DFT results

r2SCAN+rVV10 gives benzene adsorbed on bare Si(100), with buckled dimers (p(2×2)) (coverage 0.85 per nm², intact) (remark: this method missed its lab check) an adsorbate binding energy Eb (more negative = stronger binding) of -1.77 eV.
r2SCAN on r2SCAN+rVV10 geometries gives V-substituted 2H-MoS2 (P63/mmc, 12.5% of the Mo sublattice, 2.3×10²¹ dopants/cm³) (layered crystal in bulk form, ordered neutral dopants, lattice vectors from the r2SCAN+rVV10-relaxed undoped crystal) (remark: not checked against measurements) a SOC-induced change in E_VBM − EF (undoped host, rigid-band approximation, same hole concentration) of -0.013 eV.
DD-RSH-CAM predicts that an arsenic interstitial defect (As_i) in YAG (Y3Al5O12) in Ia-3d (remark: a lower state may be missing; an unsure finite-size correction; the host's gap may be too wide; this method missed its lab check) has a transition level (5+/3+) above Ev of 2.88 eV and a transition level (5+/3+) below Ec of 5.21 eV.
ωB97M-V//ωB97X-D3(BJ) predicts that the reaction Al(NCO)3(g) + e⁻ → Al(NCO)2⁺(g) + NCO(g) + 2e⁻ (remark: not checked against measurements) has a thermochemical onset at 0 K of 12.84 eV.
rev-vdW-DF2 gives atomic O adsorbed on Ru(0001) precovered with 2.0 CH2CHCHCH2 per nm² (1.02 nm² cell) a d_min(O–Ru), adsorbate O to surface Ru of 2.01 angstrom.
LAK on r2SCAN geometries gives an O atom (bonded to 3 In and 1 Zn; 3.77 Å from the defect) at an O vacancy holding one H (charge -1; as H on metal; the missing O was bonded to 2 In and 2 Zn; nearest metals In at 2.0 Å, Zn at 2.0 Å, In at 2.5 Å, Zn at 2.8 Å and Ga at 3.6 Å) in amorphous form of InGaZnO4 (remark: such values missed their lab check; a learned potential made the glass; it may ionize in a larger cell; metals trap two of the electrons, and in HSE06 such forms are almost never as stable as charge +1; the sign means little, as η is near 1) a C_Q(¹⁷O) of -2.23 MHz.
HSE06 on r2SCAN+rVV10 geometries gives 5-layer WS2 with AbA BcB AbA BaB AbA stacking (stacking order: bottom → top, anions: uppercase) (remark: not checked against measurements) a difference in mean electrostatic potential at the atomic sites (layer 2 minus layer 1, counted from the bottom) of -41.5 mV, a difference in mean electrostatic potential at the atomic sites (layer 3 minus layer 2, counted from the bottom) of 48.9 mV, a difference in mean electrostatic potential at the atomic sites (layer 4 minus layer 3, counted from the bottom) of -0.4 mV and a difference in mean electrostatic potential at the atomic sites (layer 5 minus layer 4, counted from the bottom) of -6.2 mV.
r²SCAN gives an O atom (bonded to 2 Ga and 2 Zn; to 2 Ga and 1 Zn without the defect; 2.82 Å from the defect) at an O vacancy (charge +2; the missing O was bonded to 1 Ga and 3 Zn; nearest metals Zn at 2.0 Å, Zn at 2.3 Å, Zn at 2.5 Å, Ga at 3.2 Å and Ga at 3.2 Å) in amorphous GaZnO_x (Ga/Zn = 1/1) (remark: such values missed their lab check; a learned potential made the glass; includes a lasting rearrangement of the glass) a C_Q(¹⁷O) of -3.66 MHz and a η (EFG) of 0.85.
HSE06 gives a carbon self-interstitial (C_i) in 4H-SiC (4H polytype, charge -1, spin 1/2, about Cs symmetry, nucleus: Si with 4 C at 1.78 to 1.90 Å, 1.78 Å from the atom with the most spin, the lower in isotropic coupling's size of 2 such) (remark: the isotropic part lacks core polarization) a ²⁹Si Fermi contact term of 31.2 MHz and an anisotropic HF interaction constant b for ²⁹Si (defined by A∥ = a + 2b) of 0.49 MHz.
r2SCAN+rVV10 predicts that the reaction N-H* + Hf(MeCp)2Me(OMe) → N-Hf(MeCp)2(OMe)* + CH4 (Hf(MeCp)2Me(OMe) = methoxo(methyl)bis(methylcyclopentadienyl)hafnium) at a full inhibitor layer of acetic acid (bound by AcOH + NH2* → C2H3O2* + NH3; 4.3 per nm²) on a-Si3N4 with 4.3 NH2/nm² and 4.3 NH/nm² (in-plane cell area 1.16 nm²) (remark: a spectator ligand has slipped on or left its metal; one patch of a glass that a learned potential made; the slab has a lower form) has a transition-state Bader charge of the reacting N atom of -2.11 e, a transition-state Bader charge of the reacting H atom of 0.35 e, a transition-state Bader charge of the reacting Hf atom of 2.37 e and a transition-state Bader charge of the reacting C atom of -0.48 e.
transition-state theory on optB88-vdW//r2SCAN+rVV10 predicts that the reaction [C6H5N]H* + Hf(NMe2)4 → [C6H5N]Hf(NMe2)3* + HNMe2 (Hf(NMe2)4 = tetrakis(dimethylamido)hafnium) at a full inhibitor layer of aniline (bound by aniline + OH* → C6H6N* + H2O; 3.9 per nm²), less one molecule per cell, on amorphous Ta2O5 with 4.7 OH per nm² (1.27 nm² cell, gas at 10 Pa) (remark: not checked against measurements; from a constrained structure, not a true saddle; one patch of a glass that a learned potential made; the slab has a lower form; the true top may be higher; with estimated vibrations) has a log10 of the forward rate constant from the adsorbed state (s⁻¹) at 250 °C of 0.9.
optB88-vdW//rev-vdW-DF2 predicts that O elimination from cyclo[CH(O)CHCH2CH2CHCH]* on Ir(211) to give chd* + O* (chd: 1,3-cyclohexadiene) (remark: the same calculation in rev-vdW-DF2 missed its lab check) has an activation energy from the adsorbed reactant of 0.95 eV.
PBEsol on HSE06 geometries gives Ti on Si's site in Si2N2O in Cmc21 (charge -2, spin 1, about C1 symmetry, nucleus: Si with 3 N at 1.64 to 1.76 Å and 1 O at 1.65 Å, 2.98 Å from the atom with the most spin, mean of 2 alike) (remark: this charge is never the stable one; the ground state is unsure; the isotropic part lacks core polarization) a ²⁹Si Fermi contact term of -13.0 MHz and an anisotropic HF interaction constant b for ²⁹Si (defined by A∥ = a + 2b) of 0.68 MHz.
harmonic transition-state theory on optB88-vdW//rev-vdW-DF2 gives SiCl3* → SiCl2* + Cl* on Rh(111) (remark: the same calculation in rev-vdW-DF2 missed its lab check on barriers) a lg(k_fwd/s⁻¹) at 200 °C of 11.0, a lg(k_fwd/s⁻¹) at 300 °C of 11.2, a lg(k_fwd/s⁻¹) at 400 °C of 11.4 and a log10(k_rev/s⁻¹) at 300 °C, per site at unit coverages of 5.6.
r²SCAN gives wz-Al0.67Sc0.33N with a cation-site B concentration of 8.33% ((0001) film, equibiaxial strain -3%, one SQS realization, cell contents Al28Sc16B4N48) (remark: not checked against measurements) a piezoelectrically stiffened longitudinal sound velocity along the c axis of 8.85 km s⁻¹.
r2SCAN+rVV10 gives the reaction O-Zr(C5H5)(NMe2)2* → O-ZrH(C5H5)(NMe2)* + MeN=CH2 (β-hydride elimination; following O-H* + ZrCp(NMe2)3 → O-Zr(C5H5)(NMe2)2* + HNMe2; the grafted Zr is bonded to one O of the surface) on α-cristobalite SiO2(101) with 4.9 single silanols per nm² (1.63 nm² cell) a ΔE_ZPE of activation of -0.14 eV and a zero-point energy correction to the reaction energy to the separated products of -0.21 eV.
ωB97M-V//ωB97X-D3(BJ) predicts that the gas-phase dissociative electron attachment e⁻ + Sn(O)Me → SnO + CH3⁻ (remark: not checked against measurements) has a thermochemical onset at 0 K of 0.58 eV.
PBEsol gives migration of the titanium interstitial in zincblende BN (path: the lowest for long-range travel, charge +2) (remark: not checked against measurements) a migration energy barrier of 1.01 eV.
HSE06 on r2SCAN geometries gives a Ga atom (bonded to 4 O; 3.47 Å from the defect) at interstitial H (charge -1; as H on metal; nearest metals Ga at 1.7 Å, In at 2.1 Å, In at 2.4 Å, Zn at 2.8 Å and In at 3.0 Å) in a-InGaZnO (In:Ga:Zn = 1:2:1) (remark: such values missed their lab check; a learned potential made the glass; usually not the lowest form at this charge; includes a lasting rearrangement of the glass) a ⁷¹Ga quadrupole coupling constant (C_Q) of 19.1 MHz.
PBEsol + Boltzmann transport with a constant mean free path predicts that Ir1 Si1 Y1 in Pnma (r2SCAN-relaxed structure, b < a < c) (remark: not checked against measurements) has an orbital MR (B ⊥ I, Bλ = 100 T nm, three-axis average) of 0.47 %, an orbital MR (B ⊥ I, Bλ = 1000 T nm, three-axis average) of 24 %, a longitudinal orbital magnetoresistance Δρ/ρ at Bℓ = 100 T nm, averaged over three axes of 0.25 % and a longitudinal orbital magnetoresistance Δρ/ρ at Bℓ = 1000 T nm, averaged over three axes of 11 %.
a collision-limit estimate on r2SCAN-D4//PBE0-D3(BJ) with Lindemann falloff predicts that the gas-phase reaction cyclo[CH2CH2CH2CH2CH2CH2CHCH] → cyclo[CH2CH2CH2CH2CH2CHCHCH] + H (remark: not checked against measurements) has a log10 of the upper-bound rate coefficient in s⁻¹ (300 °C, 100 Pa N2 buffer gas) of -12.4.
r²SCAN predicts that an O atom (neighbours Ga at 1.96 Å (which has 4 O), In at 2.11 Å (5 O), In at 2.16 Å (5 O), In at 2.65 Å (6 O); 1.96 Å from the defect) at an O vacancy (charge +2; the missing O was bonded to 3 In and 1 Ga; nearest metals In at 2.2 Å, In at 2.3 Å, In at 2.4 Å, Ga at 2.4 Å and In at 3.1 Å) in a-InGaZnO (In:Ga:Zn = 4:1:1) (remark: not checked against measurements; a learned potential made the glass; without the cell's charged background, about 0.2 eV higher per unit of positive charge; with the core hole its sign may differ) has an initial-state O 1s binding energy relative to the average for oxygen in the defect-free film of 0.89 eV and an initial-state O 1s core-level binding energy shift relative to the same atom in the defect-free structure of 1.13 eV.
ωB97M-V/C-PCM//B3LYP-D4 gives HF attack on cluster-modeled low-k organosilicate (Si(CH3)3-CH3) in water with Si-C bond rupture (3 more waters included explicitly, 1 mol dm⁻³ etchant, proceeds directly with no adduct) (remark: this method missed its lab check; the change with temperature is unreliable) a per-bond log10 TST rate (rate in s⁻¹) for 1 M etchant at T = 80 °C of -14.5.
r2SCAN-D4//ωB97X-D3(BJ) gives the gas-phase dissociative ionization e⁻ + MeOCH2CH2OMe → CH3OCH2CH2OCH2 + H⁺ + 2 e⁻ (parent molecule: 1,2-dimethoxyethane) a thermochemical onset at 0 K of 17.48 eV.